At the PET-MAD-S 1.6 (machine-learned potential) level, tetragonal Y8Ca (space group I4/mmm, #139) shows a bulk modulus of 33 GPa.
At the PBEsol level, monoclinic Sn3Ge2Si7 (space group Cm, #8) shows a bulk modulus of 70 GPa.
At the PET-OMat-S (machine-learned potential) level, orthorhombic ordered Mo0.25W0.75Pt2 (space group Immm, #71) shows a bulk modulus of 279 GPa.
At the PET-OMAD-S+D3(BJ) (machine-learned potential) level, orthorhombic Zn3Cd2S3Se2 (space group Imm2, #44) shows a bulk modulus of 69 GPa.
At the rVV10 level, tetragonal CuFeO (space group P4/nmm, #129) (remark: not the ground state) shows a bulk modulus of 97 GPa.
At the HSE06 level, tetragonal SnZnCs2Te4 (space group I-42m, #121) shows a bulk modulus of 15 GPa.
According to GAM, SrAl2O4 (space group C2) has a bulk modulus of 80 GPa.
According to MACE-MPA-0+D3(BJ) (machine-learned potential), orthorhombic Zn4CdS3Te2 (space group Imm2, #44) has a bulk modulus of 60 GPa.
According to MACE-MPA-0 (machine-learned potential), monoclinic LuY3Ca2O8 (space group Cm, #8) has a bulk modulus of 120 GPa.
At the PET-MAD-S 1.6 (machine-learned potential) level, orthorhombic Pd2PtHf (space group Cmcm, #63) shows a bulk modulus of 188 GPa.
According to PET-OMat-S (machine-learned potential), tetragonal Mg3LiLa6Sr2 (space group I4mm, #107) has a bulk modulus of 23 GPa.
According to PBEsol, Cs2BaCd2Te4 (space group C2/m) has a bulk modulus of 17 GPa.
According to PET-OMat-S (machine-learned potential), trigonal Ni3Pt2Co (space group P3m1, #156) has a bulk modulus of 212 GPa.
According to SevenNet-0 (machine-learned potential), monoclinic CuPdSr3 (space group P21/m, #11) has a bulk modulus of 22 GPa.
At the PET-OMAD-S (machine-learned potential) level, trigonal NbTa2C3 (space group P-3m1, #164) shows a bulk modulus of 295 GPa.
At the MACE-MPA-0 (machine-learned potential) level, CoNbGe2 (space group P4/nmm) shows a bulk modulus of 171 GPa.
At the PET-OMAD-S (machine-learned potential) level, tetragonal ZnAu2MgBa (space group I-4m2, #119) shows a bulk modulus of 57 GPa.
At the PBEsol level, Ti2RhC (space group R-3m) shows a bulk modulus of 211 GPa.
At the PET-OMat-S (machine-learned potential) level, orthorhombic Ag5SrSe4 (space group Immm, #71) shows a bulk modulus of 50 GPa.
According to r2SCAN, rhombohedral ordered Cd0.8Zn0.2O (space group R3m, #160) has a bulk modulus of 111 GPa.
According to BEEF-vdW, rhombohedral AuBa2O2I (space group R-3m, #166) has a bulk modulus of 35 GPa.
According to PBEsol, TaMo5 (space group C2/m) has a bulk modulus of 271 GPa.
At the PBEsol level, monoclinic Ni5Ta (space group C2/m, #12) shows a bulk modulus of 239 GPa.
At the r2SCAN level, NaLi3H4Se4 (space group P2) shows a bulk modulus of 17 GPa.
At the PBEsol level, Cs4PtO4 (space group C2/m) shows a bulk modulus of 27 GPa.
At the PBEsol level, SrZnGa2 (space group Cmcm) shows a bulk modulus of 52 GPa.
At the r2SCAN level, Cu3AuIn8 (space group P422) shows a bulk modulus of 75 GPa.
According to PET-OMat-S (machine-learned potential), monoclinic V2NbTa4 (space group P21/m, #11) has a bulk modulus of 177 GPa.
At the PBEsol level, cubic InScFr2Cl6 (space group Fm-3m, #225) shows a bulk modulus of 21 GPa.
According to PET-OMAD-S+D3(BJ) (machine-learned potential), YScN2 (space group I41/amd) has a bulk modulus of 184 GPa.
At the r2SCAN level, cubic AuZr3N (space group Pm-3m, #221) shows a bulk modulus of 170 GPa.
According to SevenNet-l3i5 (machine-learned potential), monoclinic Mg2GeSi2O8 (space group C2/m, #12) has a bulk modulus of 107 GPa.